zinc lead oxide (Zn2PbO4) (Cmmm) by rSCAN (remark: doubtful: it includes the strain energy of another functional's geometry) => formation energy -1.37 eV/atom
CdHg2S3 (Cc) by SOGGA (remark: doubtful: it includes the strain energy of another functional's geometry) => formation energy -0.30 eV/atom
intermetallic MgNiGa (I4mm) by DFT (LDA) => formation energy -0.31 eV/atom
YNi2Si2 (I4/mmm) by hybrid DFT (HSE06) => formation energy -0.89 eV/atom
Au2AsPO8 (C2) by WC (remark: doubtful: it relaxed to a cell whose proportions differ from the given one's by over 8%) => formation energy -1.00 eV/atom
Ca3SnGe2Te6 (P1) by AM05 (remark: doubtful: it includes the strain energy of another functional's geometry) => formation energy -0.86 eV/atom
LaEuPo2 (P4/mmm) by hybrid DFT (HSE06) => formation energy -1.58 eV/atom
intermetallic Mn6Mo2W (Fmmm) by r²SCAN+rVV10 (remark: doubtful) => formation energy 0.13 eV/atom
Au2Ga2Se3Te (R3m) by rev-vdW-DF2 (remark: doubtful: it includes the strain energy of another functional's geometry) => formation energy -0.03 eV/atom
BiSbSSe2 (Cm) by optB86b-vdW (remark: doubtful: it includes the strain energy of another functional's geometry) => formation energy -0.36 eV/atom
Ni2In-type barium fluoride by MS2 (remark: doubtful: it includes the strain energy of another functional's geometry) => formation energy -3.71 eV/atom [expt.: BaF2 (Fm-3m): formation enthalpy -1200 kJ/mol (298 K)]
magnesium zinc lanthanum nitride (MgZnLa4N4) (Cmmm) by DFT-PBEsol => formation energy -1.05 eV/atom